Relaxed structures from a DFT study of Cu on Al's site at the As core of the 30° Shockley partial in AlAs (F-43m)

They can include metastable forms and reference structures, such as a clean host or a free molecule. Learned potentials proposed many of the starting structures, and made any amorphous part.

The defect in the dipole's cell (Al287As288Cu, net moment 2 μB), relaxed in r2SCAN:
576
Lattice="21.4726 -19.6914 0.9582 20.3661 19.6914 -0.876 0 0 16.0645" pbc="T T T"
As 12.511 9.416 -0.376
Al 14.848 10.229 -0.256
Al 28.738 10.272 -0.318
As 17.216 6.144 -0.204
As 24.177 6.126 -0.172
Al 26.485 6.948 -0.228
Al 19.54 6.953 -0.171
As 19.51 9.411 -0.186
As 26.448 9.39 -0.232
Al 21.832 10.223 -0.18
As 14.875 12.695 -0.234
Al 17.211 13.509 -0.158
Al 24.156 13.488 -0.174
As 21.942 2.852 -0.089
Al 17.286 3.689 -0.137
Al 24.248 3.675 -0.113
As 21.834 12.681 -0.146
As 24.183 15.95 -0.097
As 17.277 15.972 -0.072
Al 15.244 0.42 0.041
Al 22.066 0.398 0.035
Al 19.615 16.804 -0.046
As 13.004 -0.454 0.13
Al 26.907 -2.865 0.231
Al 13.004 -2.923 0.289
As 29.34 -6.956 0.386
Cu 10.743 -6.35 0.431
As 31.691 -3.602 0.378
Al 31.668 -6.092 0.477
As 10.845 -3.996 0.524
As 8.462 -7.019 0.623
Al 6.128 -2.925 0.719
Al 34.047 -2.833 0.816
As 6.157 -0.445 0.855
Al 3.923 0.434 0.957
As 41.273 -0.422 1.056
Al 38.977 0.417 1.112
As 34.225 -0.379 1.198
As 4.241 2.88 1.204
Al 6.604 3.673 1.272
As 6.656 6.138 1.373
Al 34.556 3.779 1.465
As 34.58 6.222 1.497
As 32.248 3.035 1.647
Al 9 6.929 1.555
Al 11.345 10.259 1.61
As 11.439 2.814 1.668
As 13.704 6.137 1.71
Al 29.948 7.032 1.654
As 29.924 9.468 1.665
As 9.607 -0.645 1.764
Al 13.762 3.676 1.785
Al 27.713 3.697 1.836
As 20.704 6.133 1.845
As 27.66 6.151 1.773
Al 23.02 6.949 1.836
Al 16.036 6.954 1.79
As 16.019 9.416 1.765
As 22.986 9.403 1.826
Al 18.348 10.229 1.819
Al 25.301 10.22 1.781
As 25.291 12.671 1.825
As 18.458 2.864 1.894
As 25.417 2.86 1.9
Al 20.774 3.678 1.908
As 18.363 12.691 1.853
Al 20.69 13.507 1.872
Al 23.071 16.797 1.934
As 23.258 -0.423 2.045
As 30.104 -0.425 1.969
Al 25.558 0.406 2.016
As 20.744 15.969 1.955
As 16.312 -0.41 2.105
Al 11.786 0.394 2.055
Al 18.611 0.411 2.058
As 18.761 -16.813 2.195
Al 21.08 -15.984 2.161
As 21.143 -13.525 2.24
Al 21.134 -6.149 2.248
As 21.082 -3.691 2.182
Al 16.444 -2.868 2.214
Al 23.396 -2.877 2.187
Al 32.244 0.678 2.23
Al 16.526 -12.672 2.297
Al 23.468 -12.709 2.252
As 16.523 -10.222 2.319
As 23.491 -10.247 2.28
Al 18.837 -9.415 2.279
Al 25.818 -9.435 2.325
As 18.818 -6.959 2.261
As 25.813 -6.972 2.298
Al 14.134 -6.147 2.337
As 14.154 -3.689 2.313
As 28.102 -3.689 2.278
Al 30.427 -2.846 2.322
Al 11.853 -9.358 2.425
Al 28.14 -6.152 2.369
Al 9.599 -3.06 2.388
As 30.494 -10.282 2.469
As 11.819 -6.903 2.471
As 32.839 -6.95 2.515
Al 7.251 -6.243 2.58
Al 35.184 -6.164 2.723
As 7.274 -3.78 2.675
Al 7.515 0.396 2.737
As 35.242 -3.699 2.805
Al 37.599 -2.888 2.902
As 2.843 -0.427 2.972
Al 0.554 0.418 3.025
As 37.821 -0.43 3.102
Al 35.535 0.396 3.183
As 7.822 2.814 3.268
As 35.673 2.871 3.427
Al 33.423 7.036 3.519
Al 10.188 3.586 3.608
As 10.181 6.073 3.593
As 12.511 9.415 3.642
Al 31.126 3.848 3.676
As 31.1 6.272 3.658
Al 12.509 6.937 3.696
Al 28.779 10.258 3.695
As 14.943 2.857 3.834
As 28.88 2.871 3.834
As 17.209 6.134 3.813
As 24.19 6.137 3.842
Al 19.535 6.949 3.846
Al 26.499 6.968 3.785
As 19.511 9.409 3.83
As 26.469 9.42 3.781
Al 14.845 10.232 3.762
Al 21.833 10.227 3.836
As 14.868 12.701 3.786
Al 24.162 13.505 3.841
As 21.949 2.858 3.925
Al 17.274 3.675 3.884
Al 24.253 3.682 3.901
As 21.84 12.688 3.872
Al 17.204 13.51 3.863
As 24.225 15.971 3.915
Al 22.097 0.404 4.044
Al 28.975 0.401 3.992
As 17.261 15.972 3.954
Al 19.597 16.802 3.974
As 19.801 -0.418 4.06
As 26.687 -0.424 4.059
Al 15.083 0.407 4.079
As 22.224 -16.812 4.164
Al 17.612 -15.981 4.218
Al 24.558 -15.987 4.176
As 17.615 -3.693 4.217
As 24.577 -3.699 4.217
Al 19.917 -2.874 4.184
As 12.749 -0.428 4.195
As 17.668 -13.52 4.288
As 24.627 -13.526 4.263
Al 19.985 -12.7 4.255
Al 26.962 -12.715 4.328
As 19.999 -10.24 4.283
As 26.995 -10.248 4.346
Al 15.361 -9.412 4.337
Al 22.32 -9.427 4.284
As 15.343 -6.963 4.324
As 22.306 -6.967 4.264
Al 17.653 -6.15 4.27
Al 24.629 -6.157 4.292
Al 12.957 -2.886 4.302
Al 26.897 -2.873 4.254
As 13.045 -10.212 4.403
As 29.343 -6.952 4.401
As 31.705 -3.6 4.391
Al 29.329 -9.431 4.453
Al 10.686 -6.139 4.493
Al 31.673 -6.093 4.492
As 10.644 -3.648 4.524
As 8.387 -6.986 4.614
Al 6.191 -2.914 4.715
Al 34.079 -2.863 4.814
As 6.44 -0.441 4.818
Al 4.102 0.405 4.941
Al 32.255 0.678 4.959
As 41.215 -0.424 5.088
As 34.399 -0.435 5.208
Al 38.925 0.42 5.152
As 4.268 2.866 5.211
Al 6.617 3.669 5.27
As 6.663 6.136 5.377
Al 34.575 3.777 5.455
As 34.586 6.221 5.508
As 32.28 3.011 5.648
Al 9.003 6.931 5.564
Al 11.345 10.262 5.626
As 11.395 2.787 5.709
As 13.693 6.119 5.73
Al 29.946 7.027 5.688
As 29.934 9.464 5.695
Al 13.738 3.652 5.812
Al 27.706 3.7 5.828
As 27.656 6.154 5.788
Al 16.028 6.944 5.807
Al 23.023 6.949 5.85
As 16.015 9.408 5.779
As 22.989 9.404 5.84
Al 18.346 10.224 5.835
Al 25.306 10.217 5.8
As 25.289 12.67 5.841
As 18.463 2.861 5.907
As 25.412 2.861 5.915
Al 20.778 3.678 5.922
As 20.707 6.134 5.86
As 18.364 12.686 5.867
Al 20.689 13.507 5.886
Al 23.073 16.805 5.936
As 30.266 -0.37 5.984
Al 18.622 0.407 6.041
As 20.749 15.969 5.962
As 16.327 -0.422 6.057
As 23.241 -0.425 6.077
Al 25.535 0.406 6.052
As 18.748 -16.811 6.214
Al 21.07 -15.982 6.18
As 21.082 -3.693 6.207
Al 16.439 -2.879 6.211
Al 23.395 -2.879 6.208
As 21.139 -13.522 6.256
Al 16.531 -12.675 6.311
Al 23.463 -12.701 6.268
As 16.525 -10.224 6.338
As 23.491 -10.24 6.295
Al 18.841 -9.416 6.296
Al 25.82 -9.428 6.343
As 18.82 -6.961 6.282
As 25.82 -6.964 6.313
Al 14.182 -6.171 6.34
Al 21.136 -6.151 6.267
As 14.143 -3.713 6.288
As 28.123 -3.671 6.29
Al 30.45 -2.811 6.329
Al 11.657 0.385 6.277
Al 11.891 -9.443 6.434
As 11.88 -7.003 6.444
Al 28.149 -6.139 6.385
As 30.496 -10.281 6.483
As 32.837 -6.947 6.534
Al 7.235 -6.222 6.644
Al 9.538 -3.012 6.646
Al 35.179 -6.158 6.748
As 7.232 -3.773 6.731
As 35.228 -3.689 6.844
Al 37.584 -2.876 6.929
As 2.873 -0.417 6.919
Al 0.577 0.419 6.996
Al 7.369 0.432 6.963
As 37.756 -0.413 7.153
As 9.541 -0.606 7.269
Al 35.463 0.459 7.265
As 7.779 2.856 7.304
As 35.662 2.909 7.454
Al 33.428 7.015 7.543
Al 10.165 3.605 7.639
As 10.172 6.086 7.611
Al 31.115 3.767 7.671
As 31.114 6.212 7.668
Al 12.506 6.94 7.712
As 12.511 9.417 7.657
Al 28.771 10.24 7.72
As 14.965 2.857 7.846
As 28.853 2.89 7.842
As 17.215 6.142 7.828
Al 26.494 6.955 7.805
As 19.511 9.41 7.846
As 26.464 9.407 7.8
Al 14.847 10.229 7.777
As 14.874 12.696 7.799
Al 29.035 0.449 7.948
As 21.944 2.856 7.943
Al 17.284 3.686 7.896
Al 24.252 3.68 7.919
As 24.184 6.134 7.86
Al 19.54 6.952 7.861
Al 21.833 10.224 7.852
As 21.833 12.683 7.888
Al 17.21 13.51 7.876
Al 24.151 13.496 7.861
As 24.173 15.956 7.936
As 17.277 15.973 7.961
Al 19.615 16.806 7.988
As 19.761 -0.417 8.083
As 26.741 -0.412 8.054
Al 15.238 0.412 8.074
Al 22.068 0.4 8.067
As 22.23 -16.811 8.171
Al 17.613 -15.976 8.241
Al 24.564 -15.988 8.18
As 17.593 -3.69 8.233
As 24.588 -3.692 8.232
Al 19.901 -2.873 8.2
As 12.994 -0.464 8.163
As 17.669 -13.517 8.307
As 24.629 -13.527 8.27
Al 19.986 -12.699 8.273
Al 26.966 -12.723 8.339
As 20.003 -10.24 8.3
Al 22.323 -9.426 8.301
As 22.314 -6.966 8.28
Al 24.636 -6.153 8.307
Al 17.652 -6.149 8.29
Al 13.016 -2.93 8.318
Al 26.908 -2.866 8.263
As 26.995 -10.254 8.361
As 13.049 -10.229 8.442
Al 15.363 -9.419 8.359
As 15.342 -6.964 8.35
As 29.34 -6.955 8.418
As 31.692 -3.601 8.41
Al 29.328 -9.435 8.468
Al 10.744 -6.31 8.492
Al 31.668 -6.092 8.51
As 10.778 -3.897 8.514
As 8.399 -7.012 8.631
Al 6.109 -2.907 8.751
Al 34.048 -2.832 8.848
As 6.153 -0.432 8.889
Al 3.915 0.439 8.991
As 41.274 -0.42 9.089
Al 38.977 0.418 9.145
As 34.228 -0.378 9.231
As 4.237 2.884 9.237
Al 6.598 3.68 9.306
As 6.653 6.143 9.407
Al 34.56 3.77 9.498
As 34.586 6.21 9.534
Al 8.999 6.93 9.588
Al 11.344 10.26 9.643
As 11.439 2.815 9.7
As 32.249 3.032 9.681
As 13.705 6.138 9.742
Al 29.952 7.018 9.689
As 29.94 9.457 9.708
As 9.599 -0.622 9.8
Al 13.762 3.676 9.818
As 27.661 6.149 9.806
Al 16.036 6.954 9.822
As 16.019 9.416 9.797
Al 25.308 10.22 9.82
As 18.457 2.861 9.927
As 25.417 2.86 9.932
Al 20.774 3.677 9.94
Al 27.713 3.695 9.868
As 20.705 6.134 9.877
Al 23.022 6.95 9.869
As 22.991 9.406 9.856
Al 18.348 10.229 9.851
As 18.363 12.691 9.886
As 25.3 12.674 9.852
Al 20.69 13.508 9.906
As 30.105 -0.426 10.002
Al 25.558 0.406 10.048
As 20.745 15.97 9.99
Al 23.071 16.799 9.975
As 16.307 -0.417 10.137
As 23.258 -0.423 10.077
Al 11.788 0.398 10.094
Al 18.608 0.407 10.091
As 18.759 -16.812 10.228
Al 21.078 -15.984 10.194
As 21.083 -3.692 10.215
Al 16.437 -2.876 10.245
Al 23.397 -2.877 10.219
As 21.142 -13.524 10.273
Al 16.53 -12.679 10.33
Al 23.467 -12.709 10.285
As 23.49 -10.247 10.313
Al 18.843 -9.417 10.312
As 18.828 -6.962 10.294
As 25.812 -6.972 10.331
Al 21.141 -6.149 10.28
As 14.142 -3.709 10.344
As 28.102 -3.689 10.31
Al 32.246 0.676 10.262
As 16.53 -10.228 10.356
Al 25.818 -9.435 10.359
Al 14.183 -6.171 10.375
Al 28.14 -6.152 10.402
Al 30.427 -2.847 10.354
As 30.494 -10.281 10.502
Al 11.899 -9.448 10.486
As 11.886 -7.007 10.505
As 32.839 -6.949 10.548
Al 9.573 -3.026 10.451
Al 7.249 -6.215 10.663
As 7.259 -3.762 10.709
Al 35.183 -6.164 10.756
As 35.242 -3.698 10.838
Al 7.504 0.404 10.778
Al 37.6 -2.888 10.935
As 2.843 -0.425 11.008
As 37.822 -0.43 11.135
Al 0.553 0.419 11.06
Al 35.536 0.396 11.218
As 7.819 2.818 11.3
As 35.673 2.87 11.465
Al 10.189 3.584 11.643
As 10.18 6.071 11.625
Al 33.432 7.017 11.564
Al 31.125 3.845 11.71
As 31.102 6.268 11.696
Al 12.509 6.936 11.728
As 12.511 9.415 11.674
Al 28.783 10.252 11.738
As 17.209 6.133 11.845
Al 26.499 6.967 11.82
As 26.47 9.418 11.816
Al 14.845 10.232 11.794
As 14.868 12.7 11.818
As 14.942 2.854 11.865
As 28.88 2.869 11.866
Al 17.273 3.674 11.916
Al 24.253 3.682 11.934
As 24.19 6.137 11.875
Al 19.535 6.949 11.878
As 19.511 9.409 11.861
Al 21.834 10.227 11.868
As 21.847 12.688 11.902
Al 17.203 13.509 11.896
Al 24.171 13.503 11.881
Al 28.974 0.4 12.025
As 21.948 2.858 11.957
As 17.261 15.972 11.987
As 24.231 15.97 11.952
Al 19.597 16.802 12.009
As 19.8 -0.419 12.091
As 26.686 -0.425 12.091
Al 15.082 0.404 12.113
Al 22.097 0.404 12.075
As 22.222 -16.811 12.197
Al 24.556 -15.986 12.211
As 17.612 -3.694 12.248
As 24.577 -3.699 12.25
Al 19.914 -2.874 12.214
As 12.749 -0.436 12.227
Al 17.612 -15.98 12.253
As 17.667 -13.519 12.326
As 24.626 -13.526 12.296
Al 19.984 -12.7 12.29
As 19.998 -10.24 12.32
Al 22.319 -9.427 12.318
As 22.306 -6.967 12.3
Al 17.663 -6.152 12.303
Al 24.629 -6.158 12.325
Al 12.959 -2.895 12.345
Al 26.896 -2.874 12.286
Al 26.961 -12.716 12.364
As 26.994 -10.248 12.38
Al 15.368 -9.416 12.375
As 15.363 -6.967 12.365
As 29.342 -6.952 12.434
As 31.704 -3.601 12.424
As 13.064 -10.243 12.469
Al 29.328 -9.432 12.486
Al 10.72 -6.181 12.522
Al 31.672 -6.093 12.524
As 10.654 -3.681 12.544
As 8.404 -6.994 12.652
Al 6.201 -2.92 12.776
Al 34.078 -2.864 12.846
As 6.441 -0.447 12.858
Al 4.103 0.403 12.979
Al 32.253 0.678 12.996
As 41.214 -0.424 13.122
As 34.398 -0.436 13.241
Al 38.925 0.42 13.186
As 4.269 2.864 13.244
Al 6.62 3.663 13.309
As 6.664 6.131 13.412
Al 34.575 3.777 13.495
As 34.586 6.219 13.557
Al 9.004 6.929 13.598
As 11.395 2.778 13.741
As 32.28 3.011 13.683
Al 29.945 7.041 13.721
As 29.933 9.473 13.737
Al 11.345 10.261 13.658
Al 13.737 3.648 13.844
As 13.692 6.117 13.762
As 27.658 6.154 13.821
Al 16.027 6.943 13.838
As 16.015 9.407 13.811
Al 25.301 10.214 13.837
As 18.463 2.862 13.939
As 25.412 2.86 13.947
Al 27.706 3.701 13.86
As 20.705 6.133 13.892
Al 23.021 6.947 13.882
As 22.985 9.401 13.871
Al 18.346 10.223 13.866
As 18.366 12.686 13.897
As 25.301 12.665 13.872
Al 20.693 13.506 13.917
As 30.264 -0.371 14.016
Al 20.777 3.677 13.954
As 20.751 15.968 13.995
Al 23.078 16.8 13.973
As 16.33 -0.421 14.088
As 23.24 -0.425 14.108
Al 18.623 0.408 14.073
Al 25.534 0.406 14.084
As 18.748 -16.811 14.248
Al 21.07 -15.982 14.214
As 21.079 -3.693 14.238
Al 16.433 -2.879 14.243
Al 23.393 -2.879 14.239
As 21.138 -13.522 14.29
Al 16.529 -12.67 14.349
Al 23.463 -12.701 14.303
As 23.491 -10.24 14.329
Al 18.837 -9.414 14.333
As 18.817 -6.958 14.322
As 25.82 -6.964 14.347
Al 21.133 -6.15 14.303
As 14.146 -3.713 14.326
As 28.122 -3.672 14.323
Al 11.655 0.372 14.312
As 16.523 -10.22 14.382
Al 25.82 -9.428 14.377
Al 14.141 -6.179 14.359
Al 28.148 -6.14 14.418
Al 30.449 -2.811 14.361
As 30.496 -10.282 14.516
Al 11.878 -9.379 14.461
As 11.859 -6.96 14.492
As 32.837 -6.948 14.566
Al 7.272 -6.263 14.728
Al 9.59 -3.102 14.721
Al 35.179 -6.158 14.78
As 7.258 -3.805 14.771
As 35.227 -3.69 14.876
Al 37.583 -2.877 14.961
As 2.873 -0.421 14.953
Al 0.578 0.418 15.029
Al 7.39 0.407 14.999
As 37.755 -0.414 15.185
As 9.555 -0.663 15.295
Al 35.462 0.459 15.3
As 7.788 2.838 15.337
As 35.663 2.908 15.492
As 10.173 6.083 15.643
Al 33.417 7.047 15.578
Al 10.168 3.601 15.671
Al 31.113 3.775 15.704
As 31.111 6.22 15.701
Al 12.506 6.938 15.744
As 14.969 2.863 15.878
As 28.853 2.893 15.874
Al 29.034 0.451 15.981
As 19.761 -0.417 16.115
As 26.74 -0.412 16.086
As 22.232 -16.812 16.204
Al 24.566 -15.99 16.214
Al 19.899 -2.873 16.231
Al 17.613 -15.974 16.275
As 17.669 -13.515 16.342
As 24.63 -13.528 16.303
Al 19.985 -12.697 16.307
As 20.002 -10.239 16.335
Al 22.322 -9.425 16.335
As 22.311 -6.965 16.315
Al 24.634 -6.152 16.34
Al 17.629 -6.147 16.325
As 17.592 -3.687 16.265
As 24.587 -3.692 16.264
Al 26.967 -12.725 16.373
As 26.996 -10.255 16.393
Al 15.343 -9.399 16.394
As 15.316 -6.947 16.383
As 13.026 -10.195 16.473
Al 29.328 -9.436 16.501
